bare Al(111) slab, adsorbed atomic O, 0.91 nm⁻² coverage by r2SCAN on r2SCAN+rVV10 geometries => work function after adsorption 4.06 eV
short-circuited RuO2(101)/AlN(0001)/RuO2(101) capacitor with a wurtzite film and O-terminated electrodes, tFE = 8 cation layers, rutile RuO2 strained to the FE lattice, monodomain by r2SCAN+rVV10 (remark: not checked against measurements; an electrode reconstructed; an interface reacted) => out-of-plane internal field E_int in the film (positive if parallel to the polarization) -8.0 MV/cm
gallium nitride, phosphorus atom occupying a nitrogen lattice site (P_N), charge state +1, total spin 1/2, approximate point group C1 by hybrid DFT (HSE06) => N↑ − N↓ summed over all Ga atoms 0.06 electrons, N↑ − N↓ summed over all N atoms 0.58 electrons, N↑ − N↓ summed over all P atoms 0.35 electrons
silicon (100)-(2×1) with coadsorbed OH and H (one of each per dimer, non-alternating along the row) after replacement of OH with fluorine to a coverage of 3.4 × 10¹⁴ atoms/cm², recoil ejection of F from the surface, PKA: outermost F with 1 F–Si bond to the surface, direction: outward normal, cell: 1.18 nm², temperature: 0 K by r2SCAN molecular dynamics (remark: this method missed its lab check on differences between elements' cohesive energies) => recoil energy threshold 6.70 eV, ratio of threshold recoil energy to frozen-atom removal energy 1.16